Computed values

Hg2SnS4 in I-4 by G₀W₀@r2SCAN (with r2SCAN's spin-orbit coupling added) => minimum vertical band gap from one-shot GW with spin-orbit coupling 1.76 eV, calculated difference between the direct and fundamental band gaps (G0W0+SOC) 0.00 eV
Ba2BiTaO6 in R-3, #148 by G₀W₀@r2SCAN (with r2SCAN's spin-orbit coupling added) => minimum vertical band gap from one-shot GW with spin-orbit coupling 3.35 eV, calculated difference between the direct and fundamental band gaps (G0W0+SOC) 0.04 eV
Rb2MgHfO4 in P2/m, #10 by G₀W₀@r2SCAN (with r2SCAN's spin-orbit coupling added) => minimum vertical band gap from one-shot GW with spin-orbit coupling 5.71 eV, calculated difference between the direct and fundamental band gaps (G0W0+SOC) 0.07 eV
double perovskite Cs2NaYBr6 by G₀W₀@r2SCAN (with r2SCAN's spin-orbit coupling added) => minimum vertical band gap from one-shot GW with spin-orbit coupling 7.05 eV, calculated difference between the direct and fundamental band gaps (G0W0+SOC) 0.00 eV
Na3SbS4 in I-43m by G₀W₀@r2SCAN (with r2SCAN's spin-orbit coupling added) => minimum vertical band gap from one-shot GW with spin-orbit coupling 3.95 eV, calculated difference between the direct and fundamental band gaps (G0W0+SOC) 0.11 eV
Cs2Li2Hg3S5 in Cm, #8 by G₀W₀@r2SCAN (with r2SCAN's spin-orbit coupling added) => minimum vertical band gap from one-shot GW with spin-orbit coupling 2.15 eV, calculated difference between the direct and fundamental band gaps (G0W0+SOC) 0.00 eV
lead(II) fluoride in P-62c, #190 by G₀W₀@r2SCAN (with r2SCAN's spin-orbit coupling added) => minimum vertical band gap from one-shot GW with spin-orbit coupling 5.96 eV, calculated difference between the direct and fundamental band gaps (G0W0+SOC) 0.00 eV
scheelite-type sodium periodate by G₀W₀@r2SCAN (with r2SCAN's spin-orbit coupling added) => minimum vertical band gap from one-shot GW with spin-orbit coupling 5.05 eV, calculated difference between the direct and fundamental band gaps (G0W0+SOC) 0.01 eV
BiHgF5 in P3m1 by G₀W₀@r2SCAN (with r2SCAN's spin-orbit coupling added) => minimum vertical band gap from one-shot GW with spin-orbit coupling 4.05 eV, calculated difference between the direct and fundamental band gaps (G0W0+SOC) 0.33 eV
CsCl-type rubidium chloride by G₀W₀@r2SCAN (with r2SCAN's spin-orbit coupling added) => minimum vertical band gap from one-shot GW with spin-orbit coupling 8.37 eV, calculated difference between the direct and fundamental band gaps (G0W0+SOC) 0.05 eV
PdBrCl in P21 by G₀W₀@r2SCAN (with r2SCAN's spin-orbit coupling added) => minimum vertical band gap from one-shot GW with spin-orbit coupling 1.99 eV, calculated difference between the direct and fundamental band gaps (G0W0+SOC) 0.31 eV
Cs2NaLuI6 in Fm-3m, #225 by G₀W₀@r2SCAN (with r2SCAN's spin-orbit coupling added) => minimum vertical band gap from one-shot GW with spin-orbit coupling 5.52 eV, calculated difference between the direct and fundamental band gaps (G0W0+SOC) 0.00 eV
TlSr(NO2)3 in Cm, #8 by G₀W₀@r2SCAN (with r2SCAN's spin-orbit coupling added) => minimum vertical band gap from one-shot GW with spin-orbit coupling 6.41 eV, calculated difference between the direct and fundamental band gaps (G0W0+SOC) 0.04 eV
double perovskite Sr2AlSbO6 by G₀W₀@r2SCAN (with r2SCAN's spin-orbit coupling added) => minimum vertical band gap from one-shot GW with spin-orbit coupling 5.07 eV, calculated difference between the direct and fundamental band gaps (G0W0+SOC) 0.00 eV
Hg3Te2I2 in C2, #5 by G₀W₀@r2SCAN (with r2SCAN's spin-orbit coupling added) => minimum vertical band gap from one-shot GW with spin-orbit coupling 2.40 eV, calculated difference between the direct and fundamental band gaps (G0W0+SOC) 0.00 eV
Ir3TeBr7 in P3m1, #156 by G₀W₀@r2SCAN (with r2SCAN's spin-orbit coupling added) => minimum vertical band gap from one-shot GW with spin-orbit coupling 2.22 eV, calculated difference between the direct and fundamental band gaps (G0W0+SOC) 0.00 eV
lutetium tantalate in I41/a, #88 by G₀W₀@r2SCAN (with r2SCAN's spin-orbit coupling added) => minimum vertical band gap from one-shot GW with spin-orbit coupling 6.61 eV, calculated difference between the direct and fundamental band gaps (G0W0+SOC) 0.12 eV
K2SeBr6 in P-3 by G₀W₀@r2SCAN (with r2SCAN's spin-orbit coupling added) => minimum vertical band gap from one-shot GW with spin-orbit coupling 3.37 eV, calculated difference between the direct and fundamental band gaps (G0W0+SOC) 0.21 eV
LuOI in P4/nmm by G₀W₀@r2SCAN (with r2SCAN's spin-orbit coupling added) => minimum vertical band gap from one-shot GW with spin-orbit coupling 5.20 eV, calculated difference between the direct and fundamental band gaps (G0W0+SOC) 0.17 eV
thallium(I) nitrite in C2/c, #15 by G₀W₀@r2SCAN (with r2SCAN's spin-orbit coupling added) => minimum vertical band gap from one-shot GW with spin-orbit coupling 4.80 eV, calculated difference between the direct and fundamental band gaps (G0W0+SOC) 0.24 eV
Ba3As2S8 in P-3m1, #164 by G₀W₀@r2SCAN (with r2SCAN's spin-orbit coupling added) => minimum vertical band gap from one-shot GW with spin-orbit coupling 2.82 eV, calculated difference between the direct and fundamental band gaps (G0W0+SOC) 0.02 eV
SrPbLu2O6 in R3, #146 by G₀W₀@r2SCAN (with r2SCAN's spin-orbit coupling added) => minimum vertical band gap from one-shot GW with spin-orbit coupling 3.95 eV, calculated difference between the direct and fundamental band gaps (G0W0+SOC) 0.16 eV
RbBiF6 in R-3 by G₀W₀@r2SCAN (with r2SCAN's spin-orbit coupling added) => minimum vertical band gap from one-shot GW with spin-orbit coupling 7.57 eV, calculated difference between the direct and fundamental band gaps (G0W0+SOC) 0.15 eV
bismuth telluride iodide in P3m1, #156 by G₀W₀@r2SCAN (with r2SCAN's spin-orbit coupling added) => minimum vertical band gap from one-shot GW with spin-orbit coupling 0.75 eV, calculated difference between the direct and fundamental band gaps (G0W0+SOC) 0.02 eV
sanbornite (barium disilicate) by G₀W₀@r2SCAN (with r2SCAN's spin-orbit coupling added) => minimum vertical band gap from one-shot GW with spin-orbit coupling 8.15 eV, calculated difference between the direct and fundamental band gaps (G0W0+SOC) 0.16 eV
Ba2LuBiO6 in I4/m by G₀W₀@r2SCAN (with r2SCAN's spin-orbit coupling added) => minimum vertical band gap from one-shot GW with spin-orbit coupling 3.76 eV, calculated difference between the direct and fundamental band gaps (G0W0+SOC) 0.16 eV
ordered ZnTe0.2Se0.8 in I-4m2, #119 by G₀W₀@r2SCAN (with r2SCAN's spin-orbit coupling added) => minimum vertical band gap from one-shot GW with spin-orbit coupling 2.15 eV, calculated difference between the direct and fundamental band gaps (G0W0+SOC) 0.00 eV
elpasolite Cs2NaLuCl6 by G₀W₀@r2SCAN (with r2SCAN's spin-orbit coupling added) => minimum vertical band gap from one-shot GW with spin-orbit coupling 8.55 eV, calculated difference between the direct and fundamental band gaps (G0W0+SOC) 0.00 eV
lithium orthovanadate in I-42m, #121 by G₀W₀@r2SCAN (without spin-orbit coupling, for such light atoms) => minimum vertical band gap from one-shot GW with spin-orbit coupling 7.00 eV, calculated difference between the direct and fundamental band gaps (G0W0+SOC) 0.09 eV
hexagonal sodium phosphide in P63/mmc, #194 by G₀W₀@r2SCAN => minimum vertical band gap from one-shot GW with spin-orbit coupling 1.57 eV, calculated difference between the direct and fundamental band gaps (G0W0+SOC) 0.00 eV
Rb2HfO3 in Cmcm, #63 by G₀W₀@r2SCAN (with r2SCAN's spin-orbit coupling added) => minimum vertical band gap from one-shot GW with spin-orbit coupling 6.00 eV, calculated difference between the direct and fundamental band gaps (G0W0+SOC) 0.04 eV
TlAtF6 in Cmme, #67 by G₀W₀@r2SCAN (with r2SCAN's spin-orbit coupling added) => minimum vertical band gap from one-shot GW with spin-orbit coupling 4.74 eV, calculated difference between the direct and fundamental band gaps (G0W0+SOC) 0.05 eV